Calculated properties

Task: estimate the r2SCAN result for YIr2Ga2 in No. 139.
Answer: calculated Eg 0.00 eV